- Al1 As4 In3 (P-43m), indium-site gold, chemically ordered alloy, elemental reservoirs (Δμ_i = 0 for all species): r²SCAN+rVV10 with HSE06 band edges (remark: not checked against measurements) midgap formation energy 2.15 eV, most stable charge state with the Fermi level at midgap 0.00 e
- a-In2O3, O atom (bonded to 4 In at 2.14 to 2.20 Å), pristine structure from quench run 6: r²SCAN with semicore states (remark: such values missed their lab check; a learned potential made the glass) ¹⁷O quadrupole coupling C_Q (eQV_zz/h) 1.43 MHz
- Ga1 N1, gallium-site tantalum, charge +1, spin 1/2, about Cs symmetry, nucleus: Ga with 4 N at 1.93 to 1.97 Å, 3.19 Å from the atom with the most spin: HSE06 hybrid DFT (remark: the isotropic part lacks core polarization) isotropic hf interaction constant a of ⁶⁹Ga 173 MHz, Ga-69 dipolar hyperfine constant A_dip (A∥ = A_iso + 2A_dip) 4.57 MHz
- diffusive transport of aluminum along the Σ3[1-10](111) symmetric tilt GB in iridium (fcc): r2SCAN meta-GGA (remark: this method missed its lab check) Q ∥ [1-10] (incl. any defect formation) 3.65 eV, Q ∥ [11-2] (incl. any defect formation) 3.65 eV, minimum activation energy over directions, referenced to bulk diffusion -0.46 eV, activation energy of the triple product sδD_gb minus that of bulk diffusion (easiest direction) -0.60 eV
- HF adsorbate on RuSi(110) in the CsCl structure, terminated by both Ru and Si, carrying 10.3 preadsorbed F per nm², 0.97 nm² surface supercell: rev-vdW-DF2 (remark: this method missed its lab check on clean surfaces; the surface itself rearranges; the layer rearranges into a lower form than its reference; the layer has a lower arrangement that the search missed; the search may have missed a lower arrangement of the layer; may include a further rebuilding of the surface; the layer is metastable; it binds differently on the clean surface) shift in adsorption energy vs. the clean surface (positive if weaker) -0.40 eV
- MgZnO2 (Pmc21) with Ge on 12.5% of the Zn sites (2.6×10²¹ cm⁻³), ordered alloy, periodic array of neutral dopants, at the undoped r2SCAN lattice, site symmetry m, no spin-orbit coupling: HSE06 on r²SCAN geometries (remark: not checked against measurements; the host is distorted throughout the cell; another form is close in energy, and other methods may prefer it) valence-band shift ΔE_v relative to the undoped crystal, aligned at the host cores -0.056 eV, Bloch spectral weight of the VB edge 70 %, Ge-projected weight of the valence-band edge 0.1 %
- Rh_6 on bare La2O3(0001) (hexagonal phase), lowest total energy among the structures sampled, no cluster-surface reaction: DFT (PBEsol) (remark: the same calculation in r2SCAN+rVV10 missed its lab check) per-atom dissociation energy of the supported cluster into isolated adatoms 1.60 eV, E_(N−1) + E_1 − E_N (adsorbed clusters and isolated adatom) 2.32 eV, ΔE per atom relative to bulk metal 1.96 eV, average binding energy per atom of the supported cluster, free-atom reference (positive = bound) 4.71 eV, fragmentation energy into adsorbed clusters of 4 and 2 atoms 3.69 eV, fragmentation energy into adsorbed clusters of 3 and 3 atoms 4.55 eV
- the reaction CHCHN* → C2H2* + N* on Co/Si-terminated CoSi2(110): harmonic transition-state theory on optB88-vdW//rev-vdW-DF2 (remark: the same calculation in rev-vdW-DF2 missed its lab check on barriers) 200 °C forward rate constant, log10(k/s⁻¹) -1.5, 300 °C forward rate constant, log10(k/s⁻¹) 1.1, 400 °C forward rate constant, log10(k/s⁻¹) 2.9, log10 of the reverse rate coefficient in s⁻¹ per surface site at 300 °C, for unit coverages of the reacting species 4.0
- Si(111)-H (one H per top Si atom) with F substituted for H at 7.8 nm⁻², one impact of a neutral 50 eV Ar atom, normal incidence aimed 1.72 Å from F and 1.72 Å from Si, the first 1.6 Å above the top and the second at the top, slab at 0 K: r²SCAN molecular dynamics (remark: one trajectory, not a mean) shortest distance reached between the projectile and any fluorine atom 1.88 Å, shortest distance reached between the projectile and any silicon atom 1.39 Å, energy of the most energetic Si recoil in the target 24.11 eV, energy of the most energetic F recoil in the target 2.13 eV
- cubic Sc2O3, gallium–vacancy complex (Ga_{Sc}–V_{Sc}), in the lowest-lying minimum on its diffusion path: r2SCAN meta-GGA (remark: a rival form or path lies close; not checked against measurements) Ω_rel for q = -3 with E_F at the valence-band maximum 5.3 Å3, Ω_rel for q = -3 with E_F at the conduction-band minimum 1.4 Å3
- N2 O1 Si2, recoil event initiated on the nitrogen sublattice, sinoite structure with c < b < a, coordination 3 Si, 200-atom supercell at 0 K, recoil ≈3° away from [001], 63° from the nearest bond vector, path missing the N atom 4.8 Å ahead by 0.2 Å, one trajectory with a 61.6 eV recoil: RPBE on r²SCAN geometries (remark: not checked against measurements) trajectory's peak potential energy above that of the defect-free crystal 43.53 eV
- Si(001)/Si2N2O system, Si dangling bond (backed by three Si, a centre of the Pb family) with added Cl near the interface, 0.9 angstroms inside the silicon from interface 1: HSE06 hybrid DFT (remark: one site in one model; shallow levels aren't counted; a lower structure may be missing) stable defect charge state q from VBM to CBM of Si 0.00 e
- 1T-HfSe2 monolayer, free-standing, with one top-side Se point vacancy and one Hf atom, at the first-order saddle point of the penetration path: r²SCAN+rVV10 (remark: the spin state depends on the k-mesh) Hirshfeld moment on Hf 0.29 μB, total spin moment of the cell 0.0 μB
- o-HfO2 (Pca21), tantalum–yttrium complex (Ta_{Hf}–Y_{Hf}), energetically preferred configuration in each charge state: HSE06 hybrid DFT (remark: the supercell may bias an open shell's anisotropy; not checked against measurements) (0/-1) charge transition level above the VBM at -1.5% hydrostatic volume change 4.865 eV, (0/-1) charge transition level above the VBM at +1.5% hydrostatic volume change 4.775 eV, CTL (0/-1) referenced to the valence band edge, -2% in-plane biaxial strain on (001) 4.855 eV, CTL (0/-1) referenced to the valence band edge, +2% in-plane biaxial strain on (001) 4.800 eV, defect level E(0/-1) − E_v, uniaxially stressed along [100] to -1% strain 4.785 eV, defect level E(0/-1) − E_v, uniaxially stressed along [100] to +1% strain 4.845 eV
- α-Al2O3 (R-3c), La on Al's site next to interstitial O, charge -1, spin 1/2, about C1 symmetry, nucleus: Al with 6 O at 1.82 to 2.18 Å, 1.85 Å from the atom with the most spin: r²SCAN on HSE06 geometries (remark: this charge is never the stable one; the isotropic part lacks core polarization) isotropic ²⁷Al HFCC -12.1 MHz, ²⁷Al anisotropic hyperfine constant b (A∥ = a + 2b) 0.74 MHz
- amorphous In-Zn oxide (In:Zn = 1:5), O atom (bonded to 4 Zn; 3.76 Å from the defect) at interstitial H (charge +1; as a hydroxyl; nearest metals Zn at 2.3 Å, Zn at 2.4 Å, In at 2.5 Å, In at 2.7 Å and Zn at 2.9 Å): r2SCAN meta-GGA (remark: not checked against measurements; a learned potential made the glass; without the cell's charged background, about 0.2 eV higher per unit of positive charge; with the core hole its sign may differ) O 1s binding energy shift in the initial-state approximation, relative to the O mean in the pristine film 0.20 eV, O 1s BE shift (initial state only, same atom, defective minus pristine) 0.03 eV
- GaEt3 adsorbed on bare rutile SnO2(110), molecularly adsorbed at 0.78 per nm²: rev-vdW-DF2//r²SCAN+rVV10 (remark: not checked against measurements; its spin isn't that in which it was relaxed; partly dissociated, with a bond stretched by over 18%; the gap nearly closes, so it's sensitive to the cell and method; depends on the slab's thickness; at best metastable, as a reacted form is lower in r2SCAN+rVV10) E_ads (negative for stable adsorption) -1.68 eV
- monoclinic (P21/c) Hf0.75Zr0.25O2 with Al on 6.25% of the cation sites and compensating vacancies on 1.56% of the O sites, stress-free, one quasi-random Hf23Zr7Al2O63 cell: r²SCAN+rVV10 mean Born dynamical charge of Al 3.32 e, mean Born dynamical charge of Hf 5.10 e, mean Born dynamical charge of Zr 5.17 e, mean Born dynamical charge of O -2.54 e
- bare Al(111), reacted Pt(MeCp)Me3 (split into C3H9Pt (on Al) and C6H7 (on Al)), coverage 0.91 per nm²: r²SCAN on r²SCAN+rVV10 geometries (remark: other products may be lower) work function of the adsorbate-covered surface 3.56 eV
- amorphous In-Ga oxide (In:Ga = 1:5), O atom (bonded to 3 Ga; 2.51 Å from the defect) at an O vacancy holding one H (charge -1; as H on metal; the missing O was bonded to 1 In and 2 Ga; nearest metals Ga at 1.6 Å, In at 1.7 Å, Ga at 2.2 Å, Ga at 3.3 Å and In at 3.4 Å): r2SCAN meta-GGA (remark: such values missed their lab check; a learned potential made the glass; metals trap two of the electrons, and in HSE06 such forms are almost never as stable as charge +1; includes a lasting rearrangement of the glass) ¹⁷O quadrupole coupling C_Q (eQV_zz/h) 4.12 MHz, η (EFG) 0.77
- perovskite SrZrO3 with 1 In for Zr and 1 Ta for Zr in 8 formula units, lowest arrangement found, stress-free, space group P-1, pseudocubic axes a ≤ b ≤ c, single domain at 0 K and fixed strain: DFT-LDA (remark: not checked against measurements) effective dielectric constant along the a axis over a ±1 MV/cm field range 35.2, induced dipole moment per unit volume along a at 1 MV/cm 3.03 μC/cm², capacitive energy density at an a-axis electric field of 1 MV/cm 1.51 J/cm³
- reaction Hf(MeCp)2N* + H* → Hf(MeCp)N* + MeCpH* on Hf/N-terminated HfN(100), MeCpH: 1-methylcyclopentadiene: rev-vdW-DF2 (remark: this method missed its lab check; an adsorbate's ring lies on the surface, and has nearly left its metal; the saddle is only one stage's, and another may be higher; the barrier may be far too high, as the path may not begin at the reactant's lowest pose; DFT didn't follow the whole path) activation energy relative to the separately adsorbed reactants 1.78 eV
- hydroxylated (101) face of α-cristobalite (SiO2) bearing 4.9 Q³ silanols per nm², etch step (*O)SnF3 + HF(g) → *OH + SnF4(g) (HF breaking the last Sn-O back bond; once the site has reacted with 2 HF; Sn in place of the reacting Si atom; the site also has a dative bond to *OH), 1.63 nm² supercell: r²SCAN+rVV10 (remark: this method missed its lab check on barriers) activation energy E_a with respect to the adsorbed reactant state 0.84 eV, saddle-point energy relative to the separated-reactant asymptote 0.14 eV, reverse activation barrier measured from an intermediate state 0.28 eV, effective activation energy E_a,eff (largest rise from any state to any subsequent state, desorption included) 1.83 eV
- amorphous In-Ga-Zn oxide (In:Ga:Zn = 1:1:2), O atom (bonded to 2 Ga and 1 Zn; 2.91 Å from the defect) at an O vacancy holding one H (charge -1; as H on metal; the missing O was bonded to 2 Ga and 1 Zn; nearest metals Ga at 1.5 Å, Ga at 1.7 Å, Zn at 2.1 Å, Zn at 3.2 Å and Zn at 3.4 Å): r2SCAN meta-GGA (remark: such values missed their lab check; a learned potential made the glass; metals trap two of the electrons, and in HSE06 such forms are almost never as stable as charge +1) ¹⁷O quadrupole coupling C_Q (eQV_zz/h) 5.16 MHz, η (EFG) 0.51
- inward diffusion of H at the stepped Rh(211) surface, the most weakly bound atom of an adsorbed layer of 15.5 H atoms/nm² (11 per cell), with the others left on the surface, from its most stable site on the surface to that up to 2.15 Å deep: RPBE on rescaled rev-vdW-DF2 geometries (remark: not checked against measurements) overall barrier height excluding zero-point energy 0.63 eV
- 2×1-reconstructed clean Ge(001), reaction SiH3CH3(g) → SiH2CH3* + H* (dissociative adsorption; SiH2CH3 goes to the P atom and H to the Ge atom) at the two atoms of one dimer (bare Ge and bare P), surface cell area 2.56 nm²: RPBE//r²SCAN+rVV10 (remark: r2SCAN+rVV10 missed its lab check on barriers) energy barrier measured from the adsorbed state 0.53 eV, ΔE_TS with reactants at infinite separation as reference 0.55 eV, energy barrier of the reverse step 1.32 eV
- product complex (PC) for Hf(CH3O)3F + HF → Hf(CH3O)2F2 + CH3OH (protolysis, gas phase), calculated as a singlet: r²SCAN-D4//ωB97X-D3(BJ) (remark: not checked against measurements) enthalpy relative to the separated reactants at 298 K -114.6 kJ/mol
- amorphous In-Zn-O with In:Zn = 2:1, In atom (bonded to 5 O; 2.93 Å from the defect) at an O vacancy (charge +2; the missing O was bonded to 2 In and 1 Zn; nearest metals Zn at 1.5 Å, In at 2.1 Å, Zn at 2.7 Å, In at 2.9 Å and Zn at 3.1 Å): LAK on r²SCAN geometries (remark: such values missed their lab check, which had only other elements; a learned potential made the glass; the sign means little, as η is near 1) nuclear quadrupole interaction constant C_Q(¹¹⁵In) -237 MHz
- monoclinic Ga2O3, gallium-site rhenium, charge +1, spin 3/2, on the Ga site with 6 O at a mean 2.00 Å, about Cs symmetry, nucleus: O with 2 Ga at 1.86 to 1.98 Å and 1 Re at 2.00 Å, 2.0 Å from the atom with the most spin, mean of 2 alike: DD-PBE0 on HSE06 geometries isotropic ¹⁷O hyperfine constant A_iso -1.80 MHz, ¹⁷O anisotropic hfi parameter (A∥ − a)/2 -3.26 MHz, e²qQ/h for ¹⁷O 5.10 MHz, ∫(ρ↑ − ρ↓) dV over the atom's Voronoi cell 0.115 electrons
- SiCl3CH3* on TiSi2(131) (C54 phase, Si/Ti termination, cell with a < b < c): detailed balance with unit sticking on rev-vdW-DF2 (remark: this method missed its lab check on binding energies) lg(k_des/s⁻¹) at T = 200 °C 6.7, lg(k_des/s⁻¹) at T = 300 °C 8.3, lg(k_des/s⁻¹) at T = 400 °C 9.4
- an O vacancy holding one H in amorphous In-Ga-Sn-Zn oxide (In:Ga:Sn:Zn = 2:1:1:2), mean over sites, Fermi level at the conduction band minimum, against ½O2 and ½H2: HISS (remark: a learned potential made the glass; not checked against measurements; some of its traps are shallow in r2SCAN, and may ionise in a larger cell; at some sites another trap is over 1 eV lower) energy required to form the defect in charge state -1 4.61 eV
- first activated complex in the rupture of the Ge-Si bond of the SiGe model cluster Ge(SiH3)(OH)2-SiH3 by H2O in aqueous medium, 6 further explicit waters, in pure water, direct path with no adduct; at this point: Ge-O forms, Ge-Si breaks and H transfer: B3LYP-D4/C-PCM Ge(central)–Si(leaving) bond length 3.378 Å, magnitude of the unstable-mode frequency 49 1/cm, forming Ge–O bond distance 1.845 Å, angle between the incoming and leaving groups at the reaction center 75 degrees